DFT results

formula & symmetry & case & measured & functional & theoretical bandgap energy [eV] \\
\hline
cubic K2PtBr6 & Fm-3m & - & - & HSE06@PBE & 2.07 \\
monoclinic CoIrPdNi$_{5}$Si$_{8}$ & Pm & - & - & PBEsol & 0.00 \\
rhombohedral BiSbSe$_{2}$Te & R3m & two-dimensional crystal, 2 layers & bulk BiSbSe2Te (phase not stated): band gap = 0.3 eV (single crystal, approximate, bulk gap of topological insulator) & optB88-vdW & 0.59 \\
triclinic Bi$_{3}$SbSTe$_{5}$ & P1 & - & - & optB86b-vdW & 0.25 \\
tetragonal IrPtO$_{4}$ & P$\bar{4}$2$_{1}$m & - & - & PBE & 0.00 \\
vulcanite (copper monotelluride) & Pmmn & two-dimensional crystal, 3 layers & - & PBE+D3 & 0.00 \\
orthorhombic PbSnS$_{2}$ & Amm2 & - & PbSnS2 (Pnma): optical gap = 1.05 eV & rVV10 & 0.69 \\
orthorhombic Co$_{2}$Si (dicobalt silicide) & Pnma & (001)-oriented surface, 3.5 Å film & bulk Co2Si (Pnma): band gap = 0 eV (metallic, no gap) & PBEsol & 0.00 \\